1. TiN [Fm-3m], open ledge along [11-2] on the (111) surface terminated by the N layer, unreconstructed, one layer high: r²SCAN+rVV10 on rescaled PBEsol geometries (remark: not checked against measurements; may include a rearrangement that the flat terrace's cell can't make; the unreconstructed terrace may be unstable against steps; a single point with large forces left, so relaxing it would change the energy; fitted to a few narrow terraces) step-step repulsion coefficient A (in an energy per length of A/w² for terraces of width w) 3355 meV Å
2. Ni [Fm-3m], [010]-oriented step edge on the (100) face, unreconstructed, one layer high: PBEsol (remark: not checked against measurements; not resolved from the numerical error) step-step repulsion coefficient A (in an energy per length of A/w² for terraces of width w) 11 meV Å